DFT results

- intermetallic Lu2Pd2In(100) surface (P4/mbm), 7.5 Å thin film: optB86b-vdW (remark: doubtful: it includes the strain energy of another functional's geometry) surface energy per unit area 1.54 J/m^2
- Al2AsBi(11-20) surface (R3m), 6.4 Å thin film: r²SCAN (remark: doubtful: it includes the strain energy of another functional's geometry) surface energy per unit area 0.57 J/m^2
- hafnium tantalum nitride (HfTaN2) (P-6m2), (11-20) surface, 4.6 Å thin film: PET-OMat-S (machine-learned potential) surface energy per unit area 2.11 J/m^2
- tetragonal CuZr2(001) surface, 22.1 Å thin film: SevenNet-0 (machine-learned potential) surface energy per unit area 1.79 J/m^2
- beta-gallia(001) surface (C2/m), 22.6 Å thin film: r2SCAN+D3(BJ) (remark: doubtful: it includes the strain energy of another functional's geometry) surface energy per unit area 1.54 J/m^2
- barium zinc fluoride(010) surface (Cmc2_1), 7.3 Å thin film: GGA-PBEsol surface energy per unit area 0.28 J/m^2
- Ta2CSe (P-6m2), (11-20) surface, 9.5 Å film: SevenNet-0 (machine-learned potential) surface energy per unit area 1.27 J/m^2
- calcium zinc oxide (Ca4ZnO5) (I4/m), (110) surface, 5.3 Å thin film: RPBE (remark: doubtful: it includes the strain energy of another functional's geometry) surface energy per unit area 1.15 J/m^2
- calcium nickel germanide (CaNi2Ge2) (I4/mmm), (100) surface, 6.1 Å thin film: PET-OMat-S (machine-learned potential) surface energy per unit area 1.09 J/m^2
- tungsten(110) surface (Im-3m), 6.7 Å thin film: rev-vdW-DF2 surface energy per unit area 3.74 J/m^2 [experimental value: W (Im-3m): mean surface energy 2.8 J/m² (solid-vapor surface)]
- TaGeSi (P3212), (0001) surface, 6.6 Å film: PET-OMat-S (machine-learned potential) surface energy per unit area 1.70 J/m^2
- t-hafnium dioxide(100) surface, 10.8 Å thin film: r²SCAN surface energy per unit area 1.27 J/m^2
- hafnium zirconium nitride (HfZrN2) (I4_1/amd), (001) surface, 6.8 Å thin film: GGA-PBE (remark: doubtful: it includes the strain energy of another functional's geometry) surface energy per unit area 1.36 J/m^2
- Al2CS(11-20) surface (R3m), 8.5 Å thin film: PET-MAD-S 1.6 (machine-learned potential) surface energy per unit area 1.13 J/m^2
- TaSi3C4 (P3m1), (11-20) surface, 7.9 Å film: SevenNet-0 (machine-learned potential) surface energy per unit area 2.27 J/m^2
- intermetallic MnCo(110) surface (Pm-3m), 4.0 Å thin film: r²SCAN (remark: doubtful: it includes the strain energy of another functional's geometry) surface energy per unit area 2.67 J/m^2